Simulation summary

Q: What does r2SCAN give for a Ga5Fe(001) slab [I4/mcm]?
A: The WF is 4.36 eV.

Task: estimate the HSE06+D3 result for Ti6BS13Cl [R3].
Answer: ρ 2.96 g cm⁻³ and decomposition energy ΔEd (compound minus competing phases) 107 meV per atom

Task: estimate the r2SCAN result for Zr4SiN2 [Cmcm].
Answer: shear modulus 102 GPa and Young's modulus E 258 GPa

Task: estimate the r2SCAN result for Mg3CuYS5 [P3m1].
Answer: magnetic moment per atom 0.00 Bohr magnetons per atom

Task: estimate the r2SCAN result for AlNa5O4 [P21/m].
Answer: calculated smallest direct band-gap energy Eg,dir 3.29 eV

Q: What does r2SCAN+rVV10 give for Ru2Si3 [Pbcn]?
A: The shear modulus is 130 GPa and the Young's modulus E is 326 GPa.

Q: What does r2SCAN+rVV10 give for a Be4ZnSe4S(001) slab [P21]?
A: The ionization energy is 6.33 eV.

Q: What does r2SCAN give for W2TiSc [Fm-3m]?
A: The magnetic moment per atom is 0.00 Bohr magnetons per atom.

Task: estimate the r2SCAN result for Zr10Sc7Li4N19 [P-3m1].
Answer: volume per atom 11.4 A^3/atom

Task: estimate the HSE06 result for MoCsSb [P63/m].
Answer: calculated energy band gap 0.41 eV

Q: What does r2SCAN+rVV10 give for In8As7P [F-43m]?
A: The volume per atom is 27.8 A^3/atom.

Q: What does r2SCAN give for VBO4 [I41/amd]?
A: The magnetic moment per atom is 0.00 Bohr magnetons per atom.

Task: estimate the r2SCAN result for an OsRu2Zr3B3(100) slab [Pmma].
Answer: specific surface energy 3.14 J/m2

Q: What does r2SCAN give for Ni4O3 [P2/m]?
A: The magnetic moment per atom is 0.00 Bohr magnetons per atom.

Q: What does HSE06 with spin-orbit coupling where it matters, at 300 K give for Mg2SrAs2 [P63/mmc]?
A: The m*_DOS,h (HSE06) is 1.88 m0.

Q: What does r2SCAN+rVV10 give for KAc2Te3 [P63/mmc]?
A: The calculated energy band gap is 0.00 eV.